Crystal & Space group & Case & Theory & Remark & Result \\
\hline
h-thulium orthoferrite & - & - & r2SCAN+U & without LO-TO splitting & ω$_{max}$(Γ) 718 cm^-1 \\
cubic ordered Mg$_{0.75}$Zn$_{0.25}$O & P$\bar{4}$3m, #215 & - & DFT (r2SCAN) & - & total (electronic + ionic) dielectric constant 6.3 \\
orthorhombic Sr$_{2}$Si$_{5}$N$_{8}$ & Pmn2$_{1}$, #31 & at T = 600 K & DFT (r2SCAN) & - & percentage ratio of third-order to harmonic forces under classical thermal sampling 17; Γ$_{4ph}$ as a percentage of Γ$_{total}$ for heat-carrying phonons 18; Wigner coherence term as a percentage of total κ$_{L}$ 37 \\
rhombohedral MgSrTe$_{2}$ & R$\bar{3}$m, #166 & - & r2SCAN+rVV10 and r2SCAN & - & Froehlich coupling parameter of the electron polaron 1.31; electron polaron binding energy 36 meV; electron polaron mass 0.50 m0; dimensionless Fröhlich hole–phonon coupling constant 1.32; polaron binding energy for holes 36 meV; hole effective mass including the polaron correction 0.49 m0 \\
orthorhombic Ag$_{2}$BaGeSe$_{4}$ & I222, #23 & - & HSE06 + SOC & - & undoped Seebeck coefficient at 600 K in the density-of-states scattering model 194 μV/K; undoped Seebeck coefficient at 900 K in the density-of-states scattering model 155 μV/K \\
Cd2Sn2SbP3 & C2 & - & r2SCAN+rVV10 & without LO-TO splitting & ω$_{max}$(Γ) 333 cm^-1 \\
monoclinic VCrMnSe$_{4}$ & Cm, #8 & - & DFT (r2SCAN) & - & square root of the a-axis mean-square displacement of V at 298 K 0.093 Å; rms vibrational amplitude of V in the b direction at 298 K 0.099 Å; √⟨u_c²⟩ of V at 298 K 0.086 Å; square root of the a-axis mean-square displacement of Se at 298 K 0.091 Å; rms vibrational amplitude of Se in the b direction at 298 K 0.090 Å; √⟨u_c²⟩ of Se at 298 K 0.087 Å \\
stannite SnBeCu$_{2}$S$_{4}$ & - & electrons & r2SCAN + SOC & The undoped crystal's own electrons and holes change the coefficient by 10 μV/K or more up to 10¹⁸ per cm³ at 600 K and up to 10¹⁹ at 900 K, and the second set's often at heavier doping and lower temperature too. Those values hang on the gap, and on giving electrons and holes the same relaxation time. r2SCAN usually makes a gap too narrow. HSE06 gives these bands a gap of 1.16 eV & Seebeck coefficient (1e+18 cm⁻³ doping, 600 K) -250 μV/K; Seebeck coefficient (1e+19 cm⁻³ doping, 600 K) -279 μV/K; Seebeck coefficient (1e+20 cm⁻³ doping, 600 K) -167 μV/K; Seebeck coefficient (1e+21 cm⁻³ doping, 600 K) -60 μV/K \\